Computed values

1. hexagonal La2Pd3Zn6 (P-62m): PET-OMat-S (machine-learned potential) (remark: without LO-TO splitting) highest Γ-point phonon frequency 205 1/cm
2. V3Rh5 (Amm2), neutral Rh vacancy (site 2 of 3), 32-atom cell: DFT-r2SCAN (remark: doubtful: the cells may be in different spin or electronic states, so their differences needn't come from the stated change) density of electronic states g(E) within roughly 0.4 eV on either side of the Fermi level 0.850 states/eV per atom, total spin magnetic moment of the cell 10.85 μ_B
3. tetragonal TiMoCo3Pt3 (P-4m2): DFT-PBEsol length of lattice vector a 3.743 Å, lattice parameter c 7.588 Å, volumetric mass density 14.15 g/cm^3, mean NN distance 2.619 Å, average nearest-neighbor distance around Mo (CN = 12) 2.668 Å
4. tetragonal Zr5Mo (P4/mmm), (101)-oriented surface, 12.7 Å thick: DFT (LDA) (remark: doubtful: it includes the strain energy of another functional's geometry) E_surf 2.20 J/m²
5. EuSeO3Cl (Pnma): DFT-r2SCAN density of electronic states g(E) within roughly 0.4 eV on either side of the Fermi level 0.361 states/eV per atom, spin polarization ratio near the Fermi energy 78.57 %, largest local magnetic moment (spin contribution) 6.033 μ_B
6. Ni3CuAl4 (Im-3m), neutral Al vacancy, 32-atom cell: DFT-r2SCAN density of electronic states g(E) within roughly 0.4 eV on either side of the Fermi level 0.374 states/eV per atom
7. orthorhombic HgSe (Pmn21), (110)-oriented surface, 7.8 Å thick: TASK valence band maximum below the vacuum level 5.57 eV; vs experimental value: HgSe (F-43m): ionisation energy = 5.8 eV (photoelectric threshold)
8. monoclinic Mg4Co (C2/c), (001)-oriented surface, 15.6 Å thick: DFT-r2SCAN (remark: doubtful) E_vac − EF 3.34 eV
9. cubic Ba2LiOsO6 (Fm-3m), S incorporated on the O sublattice (S_O), doped with 16.7% sulfur: AM05 density of electronic states g(E) within roughly 0.4 eV on either side of the Fermi level 0.553 states/eV per atom
10. tetragonal CrAu12Ag3 (P4/mmm): DFT-PBEsol density of electronic states g(E) within roughly 0.4 eV on either side of the Fermi level 0.366 states/eV per atom, spin polarization ratio near the Fermi energy 10.65 %, largest local magnetic moment (spin contribution) 3.683 μ_B
11. hexagonal DyCuSn (P63mc): DFT-PBEsol length of lattice vector a 4.484 Å, lattice parameter c 7.246 Å, volumetric mass density 9.075 g/cm^3, mean NN distance 2.746 Å, minimum interatomic distance 2.661 Å
12. monoclinic Sr2In3 (C2/m): vdW-DF3-opt1 density of electronic states g(E) within roughly 0.4 eV on either side of the Fermi level 0.755 states/eV per atom
13. Ta3AlC2 (P63/mmc), Mo substituting for Ta (3-fold site), 1 in 24: DFT-HSE06 density of electronic states g(E) within roughly 0.4 eV on either side of the Fermi level 0.155 states/eV per atom
14. Hf3ZrCN2 (R3m), P substituting for N (next to 6 Hf), 1 in 8: DFT-HSE06 density of electronic states g(E) within roughly 0.4 eV on either side of the Fermi level 0.353 states/eV per atom
15. triclinic CuTa2O6 (P-1), (001)-oriented surface, 17.8 Å thick: HSE12s (remark: not the ground state) EA 1.91 eV
16. tetragonal Al3AsSb2 (I-4m2): r²SCAN+rVV10 hole eff. mass (directional harmonic avg.) 0.221 m_0
17. Ag12InSn3 (P4/mmm), neutral Ag vacancy (site 2 of 5), 32-atom cell: vdW-DF density of electronic states g(E) within roughly 0.4 eV on either side of the Fermi level 0.342 states/eV per atom
18. Re2SeTe3 (P-1): SevenNet-0+D3(BJ) (machine-learned potential) GH 10.39 GPa, Young's modulus E in the Hill approximation 28.90 GPa, isotropic Poisson ratio (VRH) 0.391
19. AuAg4In (Cmmm), (100) surface, 6.1 Å film: DFT-HSE06 (remark: doubtful: it includes the strain energy of another functional's geometry) E_surf 0.84 J/m²
20. rhombohedral Ga6Al2P5Sb3 (R3m): DFT-PBEsol K0 67 GPa
21. tetragonal Ir4PtAl5 (P4/mmm), Si incorporated on the Al sublattice (Si_Al) (next to 8 Ir), 1 of 20 replaced: DFT-r2SCAN length of lattice vector a 2.913 Å, lattice parameter c 16.07 Å, doped-site bond distance d_avg, averaged over the 8 nearest neighbours 2.543 Å, volume change per atom -0.081 %
22. monoclinic CaYCuTe3 (P21/m), (010)-oriented surface, 6.3 Å thick: r²SCAN+rVV10+SOC EA 3.81 eV
23. hexagonal ZrCuGa (P-6m2), (11-20)-oriented surface, 8.3 Å thick: DFT-r2SCAN (remark: doubtful: the cells may differ in a second way, such as a distortion that only some of them made, so their differences needn't come from the stated change) density of electronic states g(E) within roughly 0.2 eV on either side of the Fermi level 0.789 states/eV per atom
24. monoclinic VPt2S4Te2 (C2/m), ultrathin sheet, 2-layer slab: DFT (LDA) (remark: doubtful) spin polarization ratio near the Fermi energy 76.02 %
25. Ta5Ru6Cu (Immm), (001) surface, 13.1 Å film: DFT-r2SCAN (remark: doubtful) density of electronic states g(E) within roughly 0.2 eV on either side of the Fermi level 0.614 states/eV per atom
26. tetragonal MgZr3N4 (I4/mmm), P incorporated on the N sublattice (P_N) (next to 2 Mg and 4 Zr), 1 of 20 replaced: DFT-r2SCAN substitutional energy 3.20 eV
27. K2CdGeSe4, (100) surface slab, about 8 Å thick, orientation given in the ordered crystal's axes, with sulfur in place of the outermost selenium: DFT-HSE06 calculated electronic band gap 2.71 eV
28. YbIn (Pm-3m), neutral He interstitial, 32-atom cell, from the pure elements: DFT-PBEsol E_form 1.64 eV
29. TeSe2, Po incorporated on the Te sublattice (Po_Te) in a sheet, 1 of 12 replaced: HSEsol (remark: doubtful: the cells may differ in a second way, such as a distortion that only some of them made, so their differences needn't come from the stated change) valence band maximum below the vacuum level 5.81 eV
30. trigonal Ca2Au2PSb (P3m1), neutral Ca monovacancy (V_Ca) (site 1 of 2), calculated in a cell of 24 atoms: DFT-HSE06 (remark: doubtful) density of electronic states g(E) within roughly 0.4 eV on either side of the Fermi level 0.204 states/eV per atom
31. monoclinic Nb3MoWAl (Cm): DFT-HSE06 calculated electronic band gap 0.00 eV
32. tetragonal Ti2Ru (I4/mmm): DFT-r2SCAN density of electronic states g(E) within roughly 0.4 eV on either side of the Fermi level 0.972 states/eV per atom